compound & space group & case & method & remark & result \\
\hline
La$_{3}$Au$_{4}$ & R$\bar{3}$ & (41$\bar{5}$0) surface plane & r²SCAN & - & γ$_{surf}$ 0.93 J/m^2 \\
Pt$_{3}$Bi$_{2}$S$_{2}$ & I2$_{1}$3 & (111) surface plane & r²SCAN & - & γ$_{surf}$ 0.68 J/m^2 \\
ZnAlAsS & Pmn2$_{1}$ & - & HSE06 & - & calculated smallest direct band-gap energy E$_{g}$,dir 2.52 eV; calculated energy gap including spin-orbit interaction 2.48 eV; density ρ 3.86 g cm⁻³; energy above the lowest-energy combination of other phases 2 meV atom⁻¹ \\
Bi$_{4}$CdSe$_{7}$ & P$\bar{3}$m1 & - & HSE06 & - & calculated E$_{gap}$ 0.86 eV \\
Cd$_{4}$ZnTe$_{5}$ & R3m & - & r2SCAN+rVV10 & - & equilibrium morphology flatness 1; ⟨γ⟩_Wulff 0.37 J/m^2; Wulff shape sphericity Ψ 0.90 \\
TiSn$_{15}$Te$_{16}$ & Im$\bar{3}$m & - & r2SCAN+rVV10 & the magnetic order is undecided & site magnetic moment (max.) 1.64 Bohr magnetons; magnetization 0.02 T; unsigned degree of spin polarisation at E$_{F}$ 42 %; energy of the lowest non-ferromagnetic order relative to the ferromagnetic state 0.0 meV per magnetic atom \\
Ca$_{4}$Sb$_{2}$Te & I$\bar{4}$2d & - & derived from HSE06, and from the study of doping limits (r2SCAN+rVV10, against HSE06's band edges) & - & Fermi energy range ΔE$_{F}$ between the two doping limits 0.99 eV \\
Pb$_{3}$TiO$_{5}$ & P2$_{1}$/m & - & r²SCAN & - & density ρ 8.36 g cm⁻³; energy above the lowest-energy combination of other phases 10 meV atom⁻¹; cohesion energy 5.00 eV atom⁻¹ \\
Ge$_{3}$As$_{2}$Te$_{6}$ & R$\bar{3}$m & - & r2SCAN+rVV10 & - & enthalpy of formation -0.01 eV atom⁻¹ \\
SrZnOS & P63mc & - & HSE06 & - & calculated E$_{gap}$ 3.82 eV \\
BaSr$_{2}$(PO$_{4}$)$_{2}$ & R$\bar{3}$m & (01$\bar{1}$5) surface plane & r²SCAN & - & γ$_{surf}$ 0.69 J/m^2 \\
TiNb$_{4}$In & Cmmm & - & r²SCAN & - & density ρ 8.11 g cm⁻³; energy above the lowest-energy combination of other phases 1 meV atom⁻¹; cohesion energy 5.56 eV atom⁻¹; total density of states (TDOS) at E$_{F}$ 0.74 per eV per atom \\
PbGe$_{2}$As$_{3}$ & C2/m & - & optB86b-vdW & - & interlayer sliding barrier 6.24 meV/Å²; barrier height for layer gliding (at the higher-barrier gap where there are two) 6.24 meV/Å² \\
BaPd$_{2}$Sb$_{2}$ & I4/mmm & (105) surface plane & r²SCAN & - & WF 3.24 eV \\
Zn4Si2O7(OH)2·H2O & Imm2 & (110) surface & r2SCAN+rVV10 & from the mean of two faces 0.5 eV apart & semilocal electron affinity χ = E$_{vac}$ − E$_{C}$ 3.65 eV; semi-local DFT ionization potential (IP) 7.42 eV \\
gamma-TeO2 & P212121 & - & the study of doping limits (r2SCAN, against HSE06's band edges) & - & n-type pinning energy below the CBM 1.20 eV \\
InAl$_{7}$Ta$_{16}$O$_{48}$ & Fmmm & - & r²SCAN & - & total magnetic moment per atom 0.00 Bohr magnetons per atom \\
Sr$_{5}$Fe$_{5}$O$_{14}$ & Pmmm & - & r²SCAN & - & density ρ 5.49 g cm⁻³; energy above the lowest-energy combination of other phases 17 meV atom⁻¹; cohesion energy 5.32 eV atom⁻¹; total density of states (TDOS) at E$_{F}$ 0.11 per eV per atom \\
MoAlGe & P3$_{2}$12 & (0001) surface plane & r²SCAN & - & WF 4.11 eV \\
KInTe2 & I4/mcm & - & r2SCAN+rVV10 & no self-trapped carrier was found & stabilisation energy of the self-trapped hole relative to the delocalised hole 0.00 eV \\
Ba3ZnO4 & Pnma & (001) surface & r²SCAN & - & γ$_{surf}$ 0.58 J/m^2 \\
BiGe$_{3}$Te$_{6}$ & P2$_{1}$/m & - & r2SCAN+rVV10 & - & total magnetic moment per atom 0.00 Bohr magnetons per atom \\
rock salt lead polonide & - & - & HSE06 & - & calculated E$_{gap}$ 0.65 eV \\
Zr2V3Ru & P63/mmc & (10-10) surface & r²SCAN & - & r²SCAN ΔE$_{ads}$(F) -2.881 eV \\
CeHgV$_{2}$O$_{8}$ & I$\bar{4}$m2 & - & r²SCAN & - & density ρ 5.75 g cm⁻³; energy above the lowest-energy combination of other phases 2 meV atom⁻¹; cohesion energy 5.51 eV atom⁻¹ \\
TlAgS & Pnma & - & r²SCAN & - & ion-clamped dielectric constant (r²SCAN) 10.50 \\
iron monoaluminide & P4/mmm & (110) surface plane & r²SCAN & - & N$_{2}$ adsorption energy ΔE$_{ads}$ in the molecular state from r2SCAN -0.25 eV \\
Hf$_{7}$SiO$_{16}$ & P1 & F$_{\mathrm{i}}$ defect & r2SCAN, against HSE06's band edges & - & donor ionization energy 4.47 eV; E$_{A}$ − E$_{V}$ 1.63 eV; deepest defect transition level, from the nearer of the VBM and CBM 1.63 eV \\
Gd$_{3}$InO & Pm$\bar{3}$m & - & r2SCAN+rVV10 & - & K$_{0}$ 86 GPa \\
La$_{2}$Ru & Pnma & (001) surface plane & r²SCAN & - & WF 2.49 eV \\
Cd(C4H3O2N2)Cl·H2O & P21/c & - & r2SCAN+rVV10 & - & stabilisation energy of the self-trapped hole relative to the delocalised hole 0.47 eV; hole polaron level above the VBM 1.13 eV \\
Sr3Si2As4 & C2/c & - & DD-r2SCANH with spin-orbit coupling & - & calculated E$_{gap}$ 1.76 eV \\